According to AFQMC, delafossite CuAlO2 (R-3m) has a cohesive energy of 5.532 eV/atom.